* gaseous Te(NEt2)(OH), name: (diethylamido)(hydroxo)tellurium: G0W0@ωB97X-D3(BJ)//ωB97X-D3(BJ) (remark: not checked against measurements) ionization energy of occupied level 2, counted from the highest, degenerate levels grouped 8.9 eV, ionization energy of occupied level 3, counted from the highest, degenerate levels grouped 10.7 eV, ionization energy of occupied level 4, counted from the highest, degenerate levels grouped 12.2 eV, ionization energy of occupied level 5, counted from the highest, degenerate levels grouped 12.2 eV, ionization energy of occupied level 6, counted from the highest, degenerate levels grouped 12.6 eV, ionization energy of occupied level 7, counted from the highest, degenerate levels grouped 12.8 eV
* gaseous Mg(iPr)Cl, name: chloro(isopropyl)magnesium: G0W0@ωB97X-D3(BJ)//ωB97X-D3(BJ) (remark: not checked against measurements) ionization energy of occupied level 2, counted from the highest, degenerate levels grouped 11.3 eV, ionization energy of occupied level 3, counted from the highest, degenerate levels grouped 12.1 eV, ionization energy of occupied level 4, counted from the highest, degenerate levels grouped 12.1 eV, ionization energy of occupied level 5, counted from the highest, degenerate levels grouped 12.4 eV, ionization energy of occupied level 6, counted from the highest, degenerate levels grouped 13.7 eV, ionization energy of occupied level 7, counted from the highest, degenerate levels grouped 14.1 eV
* gaseous GaH2(NEt2), name: (diethylamido)dihydridogallium: G0W0@ωB97X-D3(BJ)//ωB97X-D3(BJ) (remark: not checked against measurements) ionization energy of occupied level 2, counted from the highest, degenerate levels grouped 11.0 eV, ionization energy of occupied level 3, counted from the highest, degenerate levels grouped 11.0 eV, ionization energy of occupied level 4, counted from the highest, degenerate levels grouped 12.3 eV, ionization energy of occupied level 5, counted from the highest, degenerate levels grouped 12.6 eV, ionization energy of occupied level 6, counted from the highest, degenerate levels grouped 13.2 eV, ionization energy of occupied level 7, counted from the highest, degenerate levels grouped 14.0 eV
* gaseous Mg(NH2)(NHtBu), name: amido(tert-butylamido)magnesium: G0W0@ωB97X-D3(BJ)//ωB97X-D3(BJ) (remark: not checked against measurements) ionization energy of occupied level 2, counted from the highest, degenerate levels grouped 8.7 eV, ionization energy of occupied level 3, counted from the highest, degenerate levels grouped 10.8 eV, ionization energy of occupied level 4, counted from the highest, degenerate levels grouped 11.9 eV, ionization energy of occupied level 5, counted from the highest, degenerate levels grouped 12.4 eV, ionization energy of occupied level 6, counted from the highest, degenerate levels grouped 13.0 eV, ionization energy of occupied level 7, counted from the highest, degenerate levels grouped 13.1 eV
* gaseous Mg(OAc)2, name: bis(acetato)magnesium: G0W0@ωB97X-D3(BJ)//ωB97X-D3(BJ) (remark: not checked against measurements) ionization energy of occupied level 2, counted from the highest, degenerate levels grouped 11.8 eV, ionization energy of occupied level 3, counted from the highest, degenerate levels grouped 12.5 eV, ionization energy of occupied level 4, counted from the highest, degenerate levels grouped 14.0 eV, ionization energy of occupied level 5, counted from the highest, degenerate levels grouped 14.6 eV, ionization energy of occupied level 6, counted from the highest, degenerate levels grouped 16.2 eV, ionization energy of occupied level 7, counted from the highest, degenerate levels grouped 16.5 eV
* gaseous ZnMe(SiH3), name: methyl(silyl)zinc: G0W0@ωB97X-D3(BJ)//ωB97X-D3(BJ) (remark: not checked against measurements) ionization energy of occupied level 2, counted from the highest, degenerate levels grouped 11.5 eV, ionization energy of occupied level 3, counted from the highest, degenerate levels grouped 12.2 eV, ionization energy of occupied level 4, counted from the highest, degenerate levels grouped 13.6 eV, ionization energy of occupied level 5, counted from the highest, degenerate levels grouped 16.6 eV, ionization energy of occupied level 6, counted from the highest, degenerate levels grouped 17.0 eV, ionization energy of occupied level 7, counted from the highest, degenerate levels grouped 17.7 eV
* gaseous AlH(NMe3), name: hydrido(trimethylamine)aluminium: G0W0@ωB97X-D3(BJ)//ωB97X-D3(BJ) (remark: not checked against measurements) ionization energy of occupied level 2, counted from the highest, degenerate levels grouped 10.2 eV, ionization energy of occupied level 3, counted from the highest, degenerate levels grouped 12.2 eV, ionization energy of occupied level 4, counted from the highest, degenerate levels grouped 13.8 eV, ionization energy of occupied level 5, counted from the highest, degenerate levels grouped 14.1 eV, ionization energy of occupied level 6, counted from the highest, degenerate levels grouped 15.0 eV, ionization energy of occupied level 7, counted from the highest, degenerate levels grouped 16.9 eV
* gaseous SnCl4(OMe2), name: tetrachloro(dimethyl ether)tin: G0W0@ωB97X-D3(BJ)//ωB97X-D3(BJ) (remark: not checked against measurements) ionization energy of occupied level 2, counted from the highest, degenerate levels grouped 11.6 eV, ionization energy of occupied level 3, counted from the highest, degenerate levels grouped 11.8 eV, ionization energy of occupied level 4, counted from the highest, degenerate levels grouped 12.1 eV, ionization energy of occupied level 5, counted from the highest, degenerate levels grouped 12.3 eV, ionization energy of occupied level 6, counted from the highest, degenerate levels grouped 12.8 eV, ionization energy of occupied level 7, counted from the highest, degenerate levels grouped 13.9 eV
* gaseous AlBr3(OMe2), name: tribromo(dimethyl ether)aluminium: G0W0@ωB97X-D3(BJ)//ωB97X-D3(BJ) (remark: not checked against measurements) ionization energy of occupied level 2, counted from the highest, degenerate levels grouped 10.5 eV, ionization energy of occupied level 3, counted from the highest, degenerate levels grouped 10.8 eV, ionization energy of occupied level 4, counted from the highest, degenerate levels grouped 11.0 eV, ionization energy of occupied level 5, counted from the highest, degenerate levels grouped 12.0 eV, ionization energy of occupied level 6, counted from the highest, degenerate levels grouped 12.1 eV, ionization energy of occupied level 7, counted from the highest, degenerate levels grouped 13.1 eV
* gaseous GaH2(NEtMe), name: (ethylmethylamido)dihydridogallium: G0W0@ωB97X-D3(BJ)//ωB97X-D3(BJ) (remark: not checked against measurements) ionization energy of occupied level 2, counted from the highest, degenerate levels grouped 11.1 eV, ionization energy of occupied level 3, counted from the highest, degenerate levels grouped 11.2 eV, ionization energy of occupied level 4, counted from the highest, degenerate levels grouped 12.5 eV, ionization energy of occupied level 5, counted from the highest, degenerate levels grouped 13.0 eV, ionization energy of occupied level 6, counted from the highest, degenerate levels grouped 13.8 eV, ionization energy of occupied level 7, counted from the highest, degenerate levels grouped 14.8 eV
* gaseous TeO2(OH)2, name: dihydroxodioxotellurium: G0W0@ωB97X-D3(BJ)//ωB97X-D3(BJ) (remark: not checked against measurements) ionization energy of occupied level 2, counted from the highest, degenerate levels grouped 12.4 eV, ionization energy of occupied level 3, counted from the highest, degenerate levels grouped 13.5 eV, ionization energy of occupied level 4, counted from the highest, degenerate levels grouped 14.1 eV, ionization energy of occupied level 5, counted from the highest, degenerate levels grouped 15.4 eV, ionization energy of occupied level 6, counted from the highest, degenerate levels grouped 16.0 eV, ionization energy of occupied level 7, counted from the highest, degenerate levels grouped 17.3 eV
* gaseous Zn(CF3)2, name: bis(trifluoromethyl)zinc: G0W0@ωB97X-D3(BJ)//ωB97X-D3(BJ) (remark: not checked against measurements) ionization energy of occupied level 2, counted from the highest, degenerate levels grouped 12.9 eV, ionization energy of occupied level 3, counted from the highest, degenerate levels grouped 15.2 eV, ionization energy of occupied level 4, counted from the highest, degenerate levels grouped 15.7 eV, ionization energy of occupied level 5, counted from the highest, degenerate levels grouped 16.8 eV, ionization energy of occupied level 6, counted from the highest, degenerate levels grouped 18.1 eV, ionization energy of occupied level 7, counted from the highest, degenerate levels grouped 18.8 eV
* gaseous Ga(OH)3, name: trihydroxogallium: G0W0@ωB97X-D3(BJ)//ωB97X-D3(BJ) (remark: not checked against measurements) ionization energy of occupied level 2, counted from the highest, degenerate levels grouped 12.6 eV, ionization energy of occupied level 3, counted from the highest, degenerate levels grouped 12.8 eV, ionization energy of occupied level 4, counted from the highest, degenerate levels grouped 13.6 eV, ionization energy of occupied level 5, counted from the highest, degenerate levels grouped 16.7 eV, ionization energy of occupied level 6, counted from the highest, degenerate levels grouped 17.8 eV, ionization energy of occupied level 7, counted from the highest, degenerate levels grouped 27.1 eV